collision-limit rate theory on PBE0-D3(BJ)//ωB97X-D3(BJ) run on protonolysis reaction AlCl₃ + CH₃CH(CH₃)OH → Al(CH₃CH(CH₃)O)Cl₂ + HCl in the gas phase (remark: the same calculation in ωB97M-V missed its lab check on rates; no saddle was found, and the real rate may be far lower; the pair may be trapped as a complex) finished: upper bound on log10(k∞/cm³ molecule⁻¹ s⁻¹) at 100 °C = -13.0, upper bound on log10(k∞/cm³ molecule⁻¹ s⁻¹) at 200 °C = -12.6, upper bound on log10(k∞/cm³ molecule⁻¹ s⁻¹) at 300 °C = -12.3, upper bound on log10(k∞/cm³ molecule⁻¹ s⁻¹) at 400 °C = -12.1
collision-limit rate theory on ωB97M-V//ωB97X-D3(BJ) run on gas-phase reaction Al(CH3CH(CH3)O)(CH3)2 + Si(OCH3)(OSiH3)3 → Al(CH3O)(CH3)2 + Si(OSiH3)3(OCH(CH3)2), second reactant: a molecular model of a methoxy group; surface modeled: silica (remark: not checked against measurements; no saddle was found, and the real rate may be far lower; the pair has a much lower bound form, so the molecule may stay on the site instead) finished: upper bound on log10(k∞/cm³ molecule⁻¹ s⁻¹) at 100 °C = -10.4, upper bound on log10(k∞/cm³ molecule⁻¹ s⁻¹) at 200 °C = -10.3, upper bound on log10(k∞/cm³ molecule⁻¹ s⁻¹) at 300 °C = -10.3, upper bound on log10(k∞/cm³ molecule⁻¹ s⁻¹) at 400 °C = -10.3
collision-limit rate theory on PBE0-D3(BJ)//ωB97X-D3(BJ) run on gas-phase protolysis Ir(acac)(cod) + CH3OH → Ir(CH3O)(cod) + Hacac, Hacac: acetylacetone (enol), acac: acetylacetonate, cod: 1,5-cyclooctadiene (remark: the same calculation in ωB97M-V missed its lab check on rates; no saddle was found, and the real rate may be far lower) finished: upper bound on log10(k∞/cm³ molecule⁻¹ s⁻¹) at 100 °C = -27.6, upper bound on log10(k∞/cm³ molecule⁻¹ s⁻¹) at 200 °C = -23.3, upper bound on log10(k∞/cm³ molecule⁻¹ s⁻¹) at 300 °C = -20.6, upper bound on log10(k∞/cm³ molecule⁻¹ s⁻¹) at 400 °C = -18.6
collision-limit rate theory on PBE0-D3(BJ)//ωB97X-D3(BJ) run on gas-phase reaction CuCl + H₂O₂ → Cu(OOH) + HCl (remark: the same calculation in ωB97M-V missed its lab check on rates; no saddle was found, and the real rate may be far lower) finished: upper bound on log10(k∞/cm³ molecule⁻¹ s⁻¹) at 100 °C = -25.4, upper bound on log10(k∞/cm³ molecule⁻¹ s⁻¹) at 200 °C = -21.9, upper bound on log10(k∞/cm³ molecule⁻¹ s⁻¹) at 300 °C = -19.5, upper bound on log10(k∞/cm³ molecule⁻¹ s⁻¹) at 400 °C = -17.9
collision-limit rate theory on PW6B95-D3(BJ)//ωB97X-D3(BJ) run on the gas-phase protolysis CuI + HCOOH → Cu(HCOO) + HI (remark: the same calculation in ωB97M-V missed its lab check on rates; no saddle was found, and the real rate may be far lower) finished: upper bound on log10(k∞/cm³ molecule⁻¹ s⁻¹) at 100 °C = -22.3, upper bound on log10(k∞/cm³ molecule⁻¹ s⁻¹) at 200 °C = -19.6, upper bound on log10(k∞/cm³ molecule⁻¹ s⁻¹) at 300 °C = -17.9, upper bound on log10(k∞/cm³ molecule⁻¹ s⁻¹) at 400 °C = -16.6
collision-limit rate theory on PW6B95-D3(BJ)//ωB97X-D3(BJ) run on the gas-phase oxidative addition RhH(CO)3 + SiH2Cl2 → RhH2(SiHCl2)(CO)3 (remark: the same calculation in ωB97M-V missed its lab check on rates; no saddle was found, and the real rate may be far lower; may be far slower at low pressure) finished: upper bound on log10(k∞/cm³ molecule⁻¹ s⁻¹) at 100 °C = -9.6, upper bound on log10(k∞/cm³ molecule⁻¹ s⁻¹) at 200 °C = -9.6, upper bound on log10(k∞/cm³ molecule⁻¹ s⁻¹) at 300 °C = -10.1, upper bound on log10(k∞/cm³ molecule⁻¹ s⁻¹) at 400 °C = -10.7
collision theory for hard spheres 5 Å across run on gas-phase reaction between WBr₅ and SiH₃ yielding WBr₄ and SiH₃Br by abstraction (remark: not checked against measurements; no saddle was found, and the real rate may be far lower) finished: upper bound on log10(k∞/cm³ molecule⁻¹ s⁻¹) at 100 °C = -9.4, upper bound on log10(k∞/cm³ molecule⁻¹ s⁻¹) at 200 °C = -9.3, upper bound on log10(k∞/cm³ molecule⁻¹ s⁻¹) at 300 °C = -9.3, upper bound on log10(k∞/cm³ molecule⁻¹ s⁻¹) at 400 °C = -9.3
collision-limit rate theory on ωB97M-V//ωB97X-D3(BJ) run on the gas-phase ligand exchange ZrF4 + SiH3N(CH3)2 → Zr(N(CH3)2)F3 + SiH3F (remark: not checked against measurements; no saddle was found, and the real rate may be far lower; a second search found a slower path, over a saddle) finished: upper bound on log10(k∞/cm³ molecule⁻¹ s⁻¹) at 100 °C = -12.6, upper bound on log10(k∞/cm³ molecule⁻¹ s⁻¹) at 200 °C = -11.9, upper bound on log10(k∞/cm³ molecule⁻¹ s⁻¹) at 300 °C = -11.4, upper bound on log10(k∞/cm³ molecule⁻¹ s⁻¹) at 400 °C = -11.1